First-principles data

1. Rb4KF5 [I4/m]: SCAN+rVV10 mean electron effective mass 0.49 electron masses